Simulation summary

SG4 gives Y3Au2Cd3 (P-62m, no. 189) (remark: doubtful) a D(E) averaged from about 0.2 eV below to about 0.2 eV above EF of 0.813 states/eV per atom. DFT-LDA predicts that In2Cu2BiSb (P-4m2, no. 115) (at p = 2 GPa) (remark: doubtful: the k-mesh, or the interpolation on it, may be too coarse) has a D(E) averaged from about 0.2 eV below to about 0.2 eV above EF of 0.472 states/eV per atom. DFT (PBEsol) gives Mg2TiCd (P4/mmm, no. 123) a D(E) averaged from about 0.2 eV below to about 0.2 eV above EF of 0.964 states/eV per atom, a mean magnitude of the group velocity on the Fermi surface of 3.045 10⁵ m/s, a VRH shear modulus G of 26.15 GPa, a Young's modulus (Voigt–Reuss–Hill average) of 69.81 GPa, a stiffness matrix element C11 of 81.19 GPa and a stiffness matrix element C12 of 76.87 GPa. TASK predicts that CsMg2Pb2As3 (Pmmm, no. 47) has a D(E) averaged from about 0.2 eV below to about 0.2 eV above EF of 0.077 states/eV per atom.